Computed values

According to r2SCAN meta-GGA, YAgSe2 in C2/m (+0.5% biaxial strain in the (010) plane) (remark: without LO-TO splitting) has an ω_max(Γ) of 202 1/cm.

According to DFT-LDA, Mg2Mn2S3Te in Pm, monoclinic has an enthalpy of formation of -0.78 eV per atom.

According to DFT (PBEsol), Ag2GaSc in P4/mmm, tetragonal has a (ρλ)_avg over directions of 13.83 10⁻¹⁶ Ω m², a (ρλ)_ab of 11.94 10⁻¹⁶ Ω m², a ρ0 × λ (∥ c) of 20.22 10⁻¹⁶ Ω m² and a polycrystalline Poisson's ratio ν (Hill average) of 0.416.

At the r2SCAN meta-GGA level, ReO3-type calcium hexafluorozirconate ((001)-plane biaxial strain: +0.8%) shows an εs of 5.4.

At the r2SCAN meta-GGA level, Ba2H7Mn in Cm, monoclinic shows a mean atomic volume of 13.2 Å^3/atom.

At the SevenNet-l3i5 (machine-learned potential) level, Pb4S3Se2Sn in Imm2, orthorhombic ((100) in-plane biaxial strain of -3%, no out-of-plane cell relaxation) shows an elastic strain energy of 19.06 meV/atom and an avg. in-plane stress (+ = tension) of -3.942 GPa.

At the DFT (PBEsol) level, CaF6NaSc in P3, trigonal shows a mean atomic volume of 11.1 Å^3/atom.

According to HSEsol, Ba2AlTaO6 in Fm-3m (on the lattice of Sr2AlTaO6) has a calculated smallest direct gap of 5.163 eV.